Calculated properties

free-standing (112) slab of tetragonal (P42/nmc) HfO$_2$ with 8 cation layers, indexed on a 3.6 × 3.6 × 5.2 Å cell, at +3% biaxial strain, bare / HSE06 on r2SCAN+rVV10 geometries (remark: not checked against measurements; it may have no barrier to the lower form; only metastable; the k-mesh can miss a band edge) / E$_{ea}$ relative to the bulk conduction-band edge (mean of both sides): 0.81 eV
a shorted capacitor of polar (Pca21) HfO2 (001) between Ti-ended TiN(111) electrodes, 8 cation planes thick, rock-salt TiN strained to fit the film, abrupt single-domain model, polarization counted from cubic fluorite, with 1 O added for each outermost cation at its top interface, at the top electrode / RPBE on r2SCAN+rVV10 geometries (remark: the same calculation in r2SCAN+rVV10 missed its lab check; includes any change in the interface's bonding) / ΔΦ$_B$ for electrons (P away from electrode − P toward electrode): 0.63 eV
a free-standing (0001) film of 7 cation layers cut from wurtzite (P63mc) AlN, 2×2 cell, with 3 × (OH⁻ added on the positive face and H⁺ added on the negative face), doped with 1 Sc for Al per 33 Å² cell, dopants in the outermost cation layer at the polarization's negative face / one-shot HSE06 on r2SCAN+rVV10 orbitals and geometries (remark: not checked against measurements; sensitive to the arrangement of H; the k-mesh can miss a band edge) / ionization energy at the positive polar face: 6.02 eV / IE of the P⁻ face: 4.25 eV / P+ surface electron affinity: 2.57 eV / depth of the conduction band minimum below the vacuum level of the negative polar face: 0.80 eV / theoretical E$_{gap}$ (counting any surface states): 3.45 eV
*CH$_3$CH(CH$_3$)OH → *CH$_3$C(CH$_3$)OH + *H on CH$_3$*-precovered Ru(0001), 5.9 CH$_3$* nm⁻², 1.02 nm² cell / optB88-vdW//rev-vdW-DF2 (remark: the same calculation in rev-vdW-DF2 missed its lab check on clean surfaces' barriers) / forward barrier E$_a$,fwd, referenced to the adsorbed reactant: 1.28 eV / transition-state energy referenced to the vapour-phase reactant: 0.48 eV / ΔE$_{TS}$ relative to the clean surface (gas-phase reference for both): 0.52 eV
polar orthorhombic (Pca21) Hf$_{0.5}$Zr$_{0.5}$O$_2$ with Zn on 3.12% of the cation sites and compensating vacancies on 1.56% of the O sites, (111) film at +2% biaxial strain, one quasi-random Zr16Hf15ZnO63 cell, single domain, axis 1 the long one and 3 along the polarization as counted from fluorite / DFT-r2SCAN (remark: not checked against measurements) / C$_{44}$: 75 GPa / C$_{55}$: 55 GPa / C$_{66}$: 94 GPa
In-Ga-O in the amorphous phase (In:Ga at. ratio 1:2), O atom (bonded to 3 Ga; 1.68 Å from the defect) at an O vacancy with one H 3.4 Å away (charge +1; as H on metal; the missing O was bonded to 1 In and 3 Ga; the metals nearest to the vacant site are Ga at 1.8 Å, Ga at 2.0 Å, Ga at 2.2 Å, In at 2.7 Å and Ga at 3.3 Å) / DFT-r2SCAN (remark: such values missed their lab check; a learned potential made the glass) / electric quadrupole coupling constant C_Q of the O-17 nucleus: 6.67 MHz / asymmetry parameter of the nuclear quadrupole interaction: 0.45
amorphous phase of In-Ga-Zn-O with 2:3:1 cation stoichiometry, O atom (neighbours Ga at 1.82 Å (which has 4 O), Ga at 1.88 Å (3 O), Ga at 1.90 Å (5 O); 2.89 Å from the defect) at an O vacancy with one H 2.3 Å away (charge 0; as H on metal; the missing O was bonded to 2 Ga and 1 Zn; the metals nearest to the vacant site are Ga at 1.6 Å, Zn at 2.6 Å, Ga at 2.9 Å, Zn at 3.4 Å and Ga at 3.4 Å) / LAK on r2SCAN geometries (remark: a learned potential made the glass; this form is never the stable one in HSE06) / s contribution to the local spin moment in the PAW sphere: 0.007 electrons / spin-up minus spin-down p occupancy of the atom's PAW sphere: 0.056 electrons
pristine (101) face of TiO$_2$ in the anatase structure, ordered monolayer of the sulfonic acid C10H5F17O3S (R-SO3H → RSO3* + H*, R = 1H,1H,2H,2H-perfluorodecyl, H* on a surface anion) / r2SCAN+rVV10 on rev-vdW-DF2 geometries (remark: not checked against measurements; a small difference, which magnifies errors) / energy change per molecule added on taking the packing density from 2.07 to 2.58 per nm² (negative if energy is released): -3.1 eV / energy change per molecule added on taking the packing density from 2.58 to 3.45 per nm² (negative if energy is released): -2.4 eV
hydroxylated α-cristobalite SiO$_2$(101) (single silanols, 4.9 OH/nm²), loss peak (mostly the O-H stretch of hydrogen-bonded OH bonded to Si) in the infrared difference spectrum (after less before, reacting groups only, field normal to the surface, 20 cm-1 line width) of the step O-HfCl3* + tBuOH → O-HfCl2(OtBu)* + HCl (earlier: HfCl4 binds at O-H and loses Cl as HCl), 1.6 nm² cell / r2SCAN+rVV10 (remark: such values missed their lab check in r2SCAN+rVV10; the product may have lower forms) / harmonic vibrational frequency: 3634 1/cm
hexafluoroacetylacetone (enol) adsorbed on Si(100)-(2×1), with one NH2 and one H on each dimer, and every NH2 on the same side of the row, coverage 0.85 per nm², intact / ωB97M-V//r2SCAN+rVV10 (remark: not checked against measurements; at best metastable, as a reacted form is lower in r2SCAN+rVV10) / adsorption energy (negative if bound): -0.63 eV
near-interface V_O, monoclinic HfO$_2$(001) on amorphous SiO$_2$, 2.5 Å into the monoclinic HfO2 from interface 1 / DFT-HSE06 (remark: one site in one model; this method missed its lab check) / CTL (+2/0) relative to the m-HfO$_2$ VBM: 3.53 eV / CTL (0/-1) relative to the m-HfO$_2$ VBM: 5.09 eV / CTL (-1/-2) relative to the m-HfO$_2$ VBM: 5.50 eV
free-standing (100) slab of nonpolar orthorhombic (Pbcn) ZrO$_2$ with 6 cation layers, indexed on a 5.0 × 5.6 × 5.2 Å cell, in-plane lattice relaxed, with areas as cut, bare / HSE06 on r2SCAN+rVV10 geometries (remark: not checked against measurements; the Pbcn crystal isn't quite a minimum; the film left that phase as it relaxed, and what it became depends on the search; the k-mesh can miss a band edge) / mean IE of the two faces: 8.27 eV / E$_{ea}$ averaged over the two sides: 3.26 eV
β-Si3N4 (P63/m), Re on Si's site, charge +1, spin 1, about Cs symmetry, nucleus: Si with 4 N at 1.71 to 1.76 Å, 2.93 Å from the atom with the most spin / r2SCAN on HSE06 geometries / local spin population from Voronoi analysis: 0.013 electrons
bare RuAl (110) substrate, surface Ru atom (bonded to 6 Al and 4 Ru, and to O of the adsorbate; level with the adsorbate-free surface's top heavy atom) beside intact adsorbed phenol, coverage 1.00 per nm² / r2SCAN+rVV10 / min. Ru-Al bond distance: 2.53 Å / d$_{max}$(Ru–Al): 2.65 Å / min. Ru-Ru bond distance: 2.94 Å / max. Ru-Ru bond distance: 3.02 Å / Ru(surface)-O(adsorbate) bond distance: 2.45 Å
bare GaN(10-10), surface N atom (bonded to 4 Ga; 0.1 Å below the adsorbate-free surface's top heavy atom) beside reacted NF3 (split into N2 (with N from the slab, on Ga) and 3 × F (on Ga)), coverage 1.01 per nm² / r2SCAN on r2SCAN+rVV10 geometries (remark: other products may be lower) / ground-state partial charge on N from Bader analysis: -1.61 e / Bader charge of N with the core hole (hole charge included): -1.33 e
hydroxylated wurtzite ZnO(10-10), with 3.0 terminal OH, 3.0 bridging OH and 3.0 H2O per nm², reaction O-H* + GaMe3 → O-GaMe2* + CH4 (first ligand exchange), 1.34 nm² cell / ωB97M-V//r2SCAN+rVV10 (remark: not checked against measurements) / energy of adsorption before reaction, with negative values for bound states: -1.01 eV / energy of reaction between isolated reactants and isolated products: -2.10 eV / energy of reaction from isolated reactants to adsorbed products, before any product desorbs: -2.34 eV / desorption energy E$_{des}$ (gaseous product): 0.24 eV
ZrCp(NMe2)3 adsorbed on bare In0.5Ga0.5As(110), coverage 0.51 per nm², intact / ωB97M-V//r2SCAN+rVV10 (remark: the same calculation in r2SCAN+rVV10 missed its lab check; the alloy is an ordered stand-in) / adsorption energy (negative if bound): -1.75 eV
HZO (HfZrO$_4$) (Pc), Y–Y defect pair (YZr–YZr), polar orthorhombic phase, Hf and Zr in alternate (001) planes, charge -1, spin 1/2, about C1 symmetry, nucleus: Hf with 7 O at 2.05 to 2.21 Å, 2.17 Å from the atom with the most spin / r2SCAN on HSE06 geometries (remark: this charge is never the stable one) / local spin population from Voronoi analysis: -0.014 electrons
GaN with dual cation substitution by Be (4.17%) and Si (4.17%) in the layered-hexagonal (h-BN-type) phase, layers held planar, stress-free, one quasi-random Ga44Be2Si2N48 cell / HSE06 on r2SCAN+rVV10 geometries (remark: not checked against measurements) / relative energy with respect to the wurtzite phase: 483.2 meV per formula unit
Pb_Mo point defect in suspended monolayer 2H-MoS$_2$ / r2SCAN+rVV10 (remark: the same atoms are lower as another defect; a lower bound, as the guest's own compounds aren't counted; not checked against measurements) / E$_{form}$ of the neutral defect, Mo-rich, Pb reference: fcc bulk: 6.75 eV / E$_{form}$ of the neutral defect, S-rich, Pb reference: fcc bulk: 3.98 eV
NaCl-type GaN with 8.33% Mg and 4.17% Ta substitution on the cation sublattice, stress-free, one quasi-random Ga42Mg4Ta2N48 cell / DFT-PBEsol (remark: not checked against measurements) / a-axis lattice constant: 4.245 Å
amorphous phase of In-Ga-Zn-O with 1:1:2 cation stoichiometry, Zn atom (bonded to 4 O; 3.06 Å from the defect) at interstitial H (charge -1; as H on metal; nearest metals Zn at 1.7 Å, In at 2.0 Å, In at 2.8 Å, Zn at 3.1 Å and Ga at 3.4 Å) / DFT-r2SCAN (remark: not checked against measurements; a learned potential made the glass; usually not the lowest form at this charge; without the cell's charged background, about 0.2 eV higher per unit of positive charge; with the core hole its sign may differ) / Zn 1s binding energy shift in the initial-state approximation, relative to the Zn mean in the pristine film: -0.02 eV / initial-state zinc 1s core-electron binding energy minus that of the same atom without the defect: 0.02 eV
corundum (aluminum oxide), vacancy–Hf defect pair (VAl–HfAl), charge -3, spin 1/2, about C1 symmetry, nucleus: Al with 6 O at 1.86 to 1.95 Å, part of the defect, 3.58 Å from the atom with the most spin / DD-PBE0 on HSE06 geometries (remark: the isotropic part lacks core polarization) / a$_{iso}$(²⁷Al): 6.84 MHz / ²⁷Al dipolar hyperfine coupling b (A$_∥$ = a$_{iso}$ + 2b): 0.57 MHz
Li-Hf co-doped wurtzite AlN with 12.5% Li and 25% Hf on the cation sites, stress-free, one quasi-random Al30Hf12Li6N48 cell, uniform polarization reversal through the layered hexagonal structure / DFT-PBEsol (remark: the same calculation in r2SCAN+rVV10 missed its lab check; real films switch at far lower fields) / forward intrinsic coercive field (maximum-slope estimate from the switching path): 3.0 MV/cm / backward-switching intrinsic E$_c$, from the steepest gradient of the energy–polarization path: 4.4 MV/cm
reaction Mo((CH3)3CN)2Cl2* → Mo((CH3)3CN)Cl2* + (CH3)3CN* on Mo(110) precovered with 9.1 CO per nm², 1.75 nm² cell / harmonic transition-state theory on RPBE//rev-vdW-DF2 (remark: the surface itself rearranges; the layer rearranges into a higher form than its reference, and a lower one may exist; it may split as it lands; a ligand has nearly left the adsorbed molecule; the barrier may be far too high, as the path may not begin at the reactant's lowest pose; only an estimate, as no saddle converged; may be too fast, as any rise to the separated fragments isn't counted; the reactant is unbound in this method, so this means little) / log10 of the forward rate constant in s⁻¹ at 200 °C: 9.9 / log10 of the forward rate constant in s⁻¹ at 300 °C: 10.7 / log10 of the forward rate constant in s⁻¹ at 400 °C: 11.2
P42/nmc Hf$_{0.5}$Zr$_{0.5}$O$_2$ containing 3.12 cation% Ga, 3.12 cation% Sc and compensating vacancies on 1.56% of O sites, stress-free, one quasi-random Hf15Zr15GaScO63 cell / DFT (LDA) (remark: the same calculation in r2SCAN+rVV10 missed its lab check) / mean static dielectric constant at fixed strain: 38.5 / smallest principal component of the clamped static dielectric tensor: 20.9 / second-largest principal static permittivity at constant strain: 46.9 / highest principal static relative permittivity at constant strain: 47.8
Si(OH)-NH + H$_3$PO$_4$ reaction (aq, Si–N cleavage, corner site of the Si$_4$(NH)$_6$ cage model of silicon nitride, other corners bearing H), 3 further explicit waters, etchant at 1 mol/L, associative path / ωB97M-V/SMD//B3LYP-D4 (remark: this method missed its lab check) / free-energy difference at 25 °C (first intermediate, an adduct, minus separated reactants): -25.7 kJ mol⁻¹ / second-intermediate free energy referenced to the free reactants (adduct, 25 °C): -29.9 kJ mol⁻¹ / relative Gibbs energy of TS2 (hydrogen transfer, 25 °C, separated reactants as zero): -27.4 kJ mol⁻¹ / Int3 adduct free energy vs. free reactants (25 °C): -34.6 kJ mol⁻¹
substitutionally Sn-doped MgZnO$_2$ (Pmc21, 6.25% of Zn sites, 1.3×10²¹ cm⁻³), ordered alloy, periodic array of neutral dopants, at the undoped r2SCAN lattice, no spin-orbit coupling / DFT-r2SCAN (remark: not checked against measurements) / E$_V$(doped) − E$_V$(undoped) with the host cores aligned: -0.022 eV / spectral weight retained by the valence band edge: 87 % / Sn character of the VBM: 0.0 %
RhCl3* → RhCl2* + Cl* on Rh(111) precovered with 9.9 O/nm², 1.01 nm² cell / optB88-vdW//rev-vdW-DF2 (remark: this method puts whole depositions too far uphill; the layer rearranges into a higher form than its reference, and a lower one may exist; the search may have missed a lower arrangement of the layer) / reaction energy with each species adsorbed separately: 0.37 eV
CH$_2$C(C)OH on Ir(100) / r2SCAN+rVV10//rev-vdW-DF2 (remark: the same calculation in rev-vdW-DF2 missed its lab check) / ΔE$_f$ (vs. CH$_4$(g), H$_2$O(g), H$_2$(g)): 2.82 eV
silicon carbide (SiC) (P6$_3$mc), C-site Cl at the C-core 30° partial (Shockley type, basal plane), 4H polytype, Burgers vector 1/3⟨1-100⟩, line along ⟨11-20⟩, glide plane (0001), core structure: glide set, with its core atoms paired along the line, one defect per 12.3 Å of line / HSE06 on r2SCAN geometries (remark: not checked against measurements) / 0/-1 charge-state transition energy in the bulk crystal, away from the dislocation, referenced to the bulk valence band edge: 2.86 eV
subsurface interstitial F under the Al-terminated NiAl(100) surface, 1.5 F atoms/nm², most stable site up to 2.15 Å deep / r2SCAN+rVV10 on rescaled rev-vdW-DF2 geometries (remark: the same calculation in rev-vdW-DF2 missed its lab check on pure metals; the clean slab may be magnetic) / F absorption energy relative to gas-phase HF − ½ H$_2$ (negative = exothermic): 2.01 eV